Compound; Symmetry; Case; Functional; Remark; Result
Cd3Zn3S2Se4; Pm; -; r2SCAN; -; "lattice constant a 7.105 Å; lattice constant b 4.090 Å; lattice constant c 10.12 Å"
tetragonal NbSi7C8; No. 115; neutral V(Si) center (site 3 of 3), 64 atoms per supercell, pure elements as reference; HSE06; doubtful: it includes the strain energy of another functional's geometry; defect formation energy 4.6 eV
orthorhombic ZrAu3; No. 59; (100)-oriented surface, 4.8 Å thick; PBEsol; -; work function 4.6 eV
orthorhombic WMoRh2Co4; No. 38; neutral Rh(W) center, 32-atom simulation cell; PBEsol; -; "density of states within about 0.4 eV of the Fermi level 0.968 states/eV per atom; spin polarisation near the Fermi level -1.14 %; net spin moment of the cell 9.946 μB; largest spin moment on one atom 0.826 μB"
monoclinic FePd6Zn5; No. 12; (100)-oriented surface, 13.0 Å thick; HSE06; -; work function 4.5 eV
orthorhombic Cs3VO2S2; No. 44; (100)-oriented surface, 13.0 Å thick; PBEsol; -; ionization potential 4.2 eV
orthorhombic Fe2Co5Si; No. 55; (100)-oriented surface, 4.8 Å thick; PBEsol; -; surface energy 2.8 J/m²
orthorhombic Ti5Tl3; No. 65; -; PET-OMat-S (machine-learned potential); -; energy of formation 0.1 eV per atom